Simulation summary

orthorhombic lanthanum indium oxide La3InO6 (Cmc21, orthorhombic) by DFT (r2SCAN) → highest piezoelectric coupling k² for thickness-longitudinal vibration 0.5 %, highest longitudinal piezoelectric charge constant 4.1 pC/N, maximum longitudinal piezoelectric stress coefficient 0.37 C/m2, max. clamped-film piezoelectric constant e31,f 0.46 C/m2, piezoelectric voltage coefficient g_33 along the direction of its maximum 26.5 mV m/N, max. harvester FoM e31,f²/ε 1.3 GPa
MgCN2 (R-3m) by DFT (LDA) → TDDFT absorption depth at 30.4 nm 38.9 nm, TDDFT absorption depth at 58.4 nm 10.8 nm, TD-DFT reflectivity R at λ = 30.4 nm 0.42 %, TD-DFT reflectivity R at λ = 58.4 nm 12.3 %
tetragonal strontium beryllium molybdenum nitride Sr2BeMoN4 (I-4, tetragonal), gap: HSE06, wavelength: 589, thickness: 500 by PBE with independent particles and HSE06's gap, where absorption reaches 1 per μm (remark: by direct transitions alone, 0.04 eV above the indirect gap) → optical absorption edge taken at α = 1 μm⁻¹ 3.21 eV
orthorhombic potassium lithium copper fluoride KLiCuF5 (Amm2, orthorhombic) by DFT (r2SCAN) → volume 12.2 Å^3/atom
trigonal calcium scandium iodide CaSc2I6 (P312, trigonal) by r2SCAN+rVV10 → volume 36.6 Å^3/atom
rhombohedral silver aluminum sulfide AgAlS2 (R-3m, rhombohedral) by DFT (r2SCAN) → theoretical density 4.20 g/cc, cohesive energy 3.95 eV per atom [experiment: AgAlS2 (chalcopyrite, I-42d): density = 3.94 g/cm³]
hexagonal MgGa2Sb2Te (P63/mmc, hexagonal) by rev-vdW-DF2 → magnetic moment per atom 0.00 μ_B/atom
orthorhombic potassium bromide KBr3 (Pnma, orthorhombic) by r2SCAN+rVV10 → magnetic moment per atom 0.00 μ_B/atom
trigonal LaYO2Se (P3m1, trigonal) by DFT (r2SCAN) → hydrostatic charge constant (d_h) 0.8 pC/N, lowest principal piezoelectric d coefficient (E ∥ polar axis) -0.9 pC/N, largest shear piezoelectric strain constant 4.4 pC/N, largest squared coupling factor of the thickness-shear mode 0.6 %
tetragonal strontium lead selenide Sr2PbSe3 (P4/mmm, tetragonal) by r2SCAN+rVV10 → calculated minimum vertical gap between the valence and conduction bands 1.38 eV
rhombohedral NaLa2Si2Te2 (R-3m, rhombohedral) by DFT (r2SCAN) → calculated VBM–CBM gap 0.00 eV
CdCN2 (R-3m) by r2SCAN+rVV10 → theoretical density 4.85 g/cc, energy above the convex hull of competing phases -27 meV/atom, cohesive energy 4.71 eV per atom
orthorhombic sodium platinum oxide Na2PtO2 (Immm, orthorhombic) by DFT (r2SCAN) → lightest principal electron mass 0.55 m_e, heaviest principal electron mass 2.65 m_e, electron density-of-states effective mass 1.87 m_e, splitting between the lowest and next conduction bands at the conduction band minimum 2.81 eV, minimum energy separation to the next conduction band for states near the CBM 2.17 eV, minimum eigenvalue of the hole effective-mass tensor 1.03 m_e
hexagonal zirconium germanide Zr5Ge3 (P63/mcm, hexagonal) by DFT (r2SCAN) → theoretical density 7.04 g/cc, energy above the convex hull of competing phases -12 meV/atom, cohesive energy 5.89 eV per atom, DOS at the Fermi level 0.42 per eV per atom [experiment: density = 7.29 g/cm³ (Mn5Si3 type, x-ray density)]
dolomite-type BaTi(BO3)2 (R-3) by r2SCAN+rVV10 (remark: without LO-TO splitting) → ω_max(Γ) 1239 cm⁻¹
Na1.5Li1.5CrF6 garnet by r2SCAN+U → formation energy -3.13 eV per atom